Simulation summary

crystal; system; theory; remark; mixing enthalpy ΔH_mix with respect to TiSe2 and ZrSe2 in the same 2D structure [meV atom⁻¹]
ZrTi3Se8; sheet; HSE06; doubtful: it includes the strain energy of another functional's geometry; 20.81
ordered Zr0.5Ti0.5Se2; sheet; HSE06; doubtful: it includes the strain energy of another functional's geometry; 24.02
Se6 Ti2 Zr1; sheet; PBEsol; doubtful: the cell and its end members may not have kept one structure; 11.97